[rev-vdW-DF2] Al(CH3CH(CH2)CH3)3 adsorbed on Al/Ni-terminated NiAl(110) precovered with 12.2 Al per nm², in-plane cell area 1.64 nm² (remark: this method missed its lab check on clean surfaces): ΔE_ads (negative for stable adsorption) = -1.15 eV
[r2SCAN+rVV10] ZrCl4 adsorbed on fluorinated monoclinic HfO2(-111), with 18.3 F per nm², coverage 0.76 per nm², intact (remark: not checked against measurements; partly dissociated, with a bond stretched by over 18%; the surface is metastable, as it has a lower form): binding energy to the surface (negative if bound) = -0.94 eV
[RPA+rSE@PBEsol//r2SCAN+rVV10] AlMe2Cl adsorbed on AlN(0001), with NH2 on three in four of the top Al atoms and NH3 on the rest, coverage 1.00 per nm², intact (remark: not checked against measurements; the slab has an unscreened polarization field; counts from the monomer, though the vapour can be largely dimers): binding energy to the surface (negative if bound) = -1.31 eV
[rev-vdW-DF2//r2SCAN+rVV10] SiH2(NMe2)2 adsorbed on amorphous Al2O3 with 7.2 OH per nm², coverage 0.90 × 10¹⁴ cm⁻², molecular state (remark: not checked against measurements; one small patch, and a learned potential made the glass; the surface is metastable, as it has a lower form): binding energy to the surface (negative if bound) = -1.24 eV
[rev-vdW-DF2//r2SCAN+rVV10] atomic S adsorbed on Si(111), with one H on each top Si atom, at an adsorbate coverage of 0.87 per square nanometre (remark: not checked against measurements; at best metastable, as a reacted form is lower in r2SCAN+rVV10; a bond of the surface opens): binding energy to the surface (negative if bound) = -3.05 eV
[HSE06-D3//r2SCAN+rVV10] HCl adsorbed on single-layer WSe2 without a substrate, coverage 0.66 × 10¹⁴ cm⁻², molecular state (remark: not checked against measurements): binding energy to the surface (negative if bound) = -0.25 eV
[r2SCAN+rVV10//rev-vdW-DF2] N(CH3)3 on the (110) surface of molybdenum (remark: the same calculation in rev-vdW-DF2 missed its lab check): ΔE_ads (negative for stable adsorption) = -1.34 eV, reaction energy to form it from the gases CH4, NH3 and H2 = 1.62 eV
[ωB97M-V//r2SCAN+rVV10] HNMe2 adsorbed on bare GaAs(110), coverage 0.74 × 10¹⁴ cm⁻², molecular state (remark: the same calculation in r2SCAN+rVV10 missed its lab check): binding energy to the surface (negative if bound) = -1.57 eV